DFT results

73.4SiO2-16.5La2O3-10.1Al2O3 glass (mol%) / a learned potential / density: 3.482 g/cm³ / number density: 68.58 atoms/nm³ / mean coordination of the cations: 4.799
non-crystalline Fe63B14Co13W10 / r²SCAN (remark: a learned potential made the glass) / density: 9.212 g/cm³ / mean coordination: 12.4 / mean bond length: 2.535 Å / formation energy: 0.125 eV/atom